{"compound": "clean anatase TiO2(101)", "system": "surface O atom (bonded to 2 Ti, and to Si of the adsorbate; 0.1 Å above the adsorbate-free surface's top heavy atom) beside reacted SiF4 (split into F3Si (on O and Ti) and F (on Ti)), adsorbed at an areal density of 0.86/nm²", "method": "r2SCAN ΔSCF on r2SCAN+rVV10 geometries", "remark": "its lab check passed, but had no case like this; other products may be lower", "core-level O 1s binding energy (from the vacuum level of the adsorbate-free surface, calibrated to one measured line) [eV]": 537.08, "core-level O 1s binding-energy shift (relative to the substrate's own line) [eV]": 1.50, "initial-state part of the O 1s shift (relative to the substrate's own line) [eV]": 0.22, "final-state (screening) part of the O 1s shift (relative to the substrate's own line) [eV]": 1.28}
{"compound": "1L NbOFCl (NbOI2 prototype) with alternating Cl and F bridges and Cl-bridged metal dimers", "system": "coherent reversal path at constant lattice", "method": "DFT-r2SCAN", "remark": "not checked against measurements", "switching barrier [meV per 8-atom cell]": 16.60}
{"compound": "NO adsorbed on Mo(110) precovered with 1.7 C6H6 per nm²", "system": "1.75 nm² cell", "method": "rev-vdW-DF2", "remark": "this method missed its lab check on clean surfaces", "adsorption energy (negative if bound) [eV]": -3.97}
{"compound": "c-BN", "system": "complex of C incorporated on the N sublattice and Mg incorporated on the B sublattice (C_N–Mg_B), charge -1, spin 1/2, about C3v symmetry, nucleus: B with 4 N at 1.56 to 1.57 Å, 2.71 Å from the atom with the most spin, mean of 3 alike", "method": "DFT-HSE06", "remark": "in a test radical the isotropic part was over 25% off the all-electron value", "principal ¹¹B hyperfine value (smallest in size) [MHz]": -0.85, "principal ¹¹B hyperfine value (middle in size) [MHz]": -1.53, "principal ¹¹B hyperfine value (largest in size) [MHz]": 2.16, "core-polarization part of the isotropic ¹¹B hyperfine coupling [MHz]": 0.20}
{"compound": "amorphous gallium zinc oxide with an atomic Ga:Zn ratio of 5:1", "system": "O atom (neighbours Ga at 1.77 Å (which has 4 O), Ga at 1.78 Å (4 O); 2.84 Å from the defect) at an O vacancy (charge +2; the missing O was bonded to 3 Ga; nearest metals Ga at 2.2 Å, Ga at 2.4 Å, Ga at 2.5 Å, Ga at 2.5 Å and Ga at 2.8 Å), 1 eV broadening, energies calibrated against the measured ZnO peak", "method": "LAK with a full core hole on r2SCAN geometries", "remark": "such values missed their lab check; a learned potential made the glass; includes a lasting rearrangement of the glass", "peak energy of the O K-edge absorption (5th of 5 peaks) [eV]": 545.5}
{"compound": "CH3CHCH2N(CH3)CH3* → CH3CHCHN(CH3)CH3* + H* step on a θ-CuAl2(101) slab with mixed Al/Cu termination", "method": "optB88-vdW//rev-vdW-DF2", "remark": "not checked against measurements", "reaction energy (each species adsorbed separately) [eV]": 0.47}
{"compound": "the aqueous cleavage of the Si-N bond of SiF2-NH in the ring SiF2NH(SiH2NH)2 (a cluster model of silicon nitride) by water (helped by H3PO4)", "system": "3 further explicit waters, etchant at 1 mol/L, an alternative to the lowest path found, associative path", "method": "PBE0-D3(BJ)/SMD//B3LYP-D4", "remark": "this method missed its lab check; the vibrations don't confirm a saddle; ωB97M-V's Si-N barriers are far below those from measured etch rates", "Gibbs energy barrier at 25 °C (largest rise from the reactants or any minimum reached first) [kJ/mol]": 72.8}
{"compound": "amorphous In-Zn oxide (In:Zn = 5:1)", "system": "In atom (bonded to 6 O; 3.29 Å from the defect) at interstitial H (charge -1; as H on metal; nearest metals In at 1.9 Å, In at 2.0 Å, In at 2.9 Å, In at 3.1 Å and In at 3.3 Å)", "method": "DFT-r2SCAN", "remark": "not checked against measurements; a learned potential made the glass; usually not the lowest form at this charge; includes a lasting rearrangement of the glass; without the cell's charged background, about 0.2 eV higher per unit of positive charge; with the core hole its sign may differ", "initial-state In 1s binding-energy shift (relative to its element's mean in the defect-free film) [eV]": -0.13, "initial-state In 1s binding-energy shift (relative to the same atom without the defect) [eV]": 0.22}
{"compound": "lone Pt atom adsorbed on Cu(110) with both in-plane lattice constants expanded by 3%", "method": "r2SCAN+rVV10", "distance to the nearest Cu atom (at the easiest hop's saddle) [Å]": 2.39, "height above the clean surface's outermost atom (at the easiest hop's saddle) [Å]": 1.13, "Bader charge (at the easiest hop's saddle) [e]": -0.59, "magnitude of its Hirshfeld spin moment (at the easiest hop's saddle) [μB]": 0.00}
{"compound": "α-Al2O3", "space_group": "R-3c", "system": "Y on Al's site next to interstitial O, charge +2, spin 1, about C1 symmetry, nucleus: O with 3 Al at 1.80 to 1.89 Å and 1 Y at 2.21 Å, 2.16 Å from the atom with the most spin", "method": "PBEsol on HSE06 geometries", "isotropic ¹⁷O hyperfine coupling a [MHz]": -17.7, "axial ¹⁷O hyperfine coupling b (A∥ = a + 2b) [MHz]": -18.3, "quadrupole coupling eQVzz/h of ¹⁷O [MHz]": 2.76, "net spin on the atom (in its Voronoi cell) [electrons]": 0.227}
{"compound": "aqueous reaction C2H12O4Si4 (SMILES C[Si]1(C)O[SiH2]O[SiH2]O[SiH2]O1) + H2O → Si(OH)(CH3)2(OSiH2OSiH2OSiH2OH)", "system": "pure water as a continuum only, non-dissociated solutes at 1 mol/L", "method": "DLPNO-CCSD(T)/CBS//B3LYP-D4 plus ωB97M-V/SMD solvation", "remark": "checked against only a few measurements", "Gibbs energy of reaction at 25 °C [kJ/mol]": 32.2}
{"compound": "Ni-Al compound NiAl", "space_group": "Pm-3m", "system": "Nb diffusing by the vacancy mechanism, Al-site substitutional–vacancy pair, vacancy also on the Al site", "method": "DFT-r2SCAN", "remark": "not checked against measurements; an upper bound; activation energies built on it missed their lab check", "migration barrier (in all three dimensions) [eV]": 2.14, "top of the highest hop in which the guest moves (above the lowest guest-vacancy pair) [eV]": 1.72}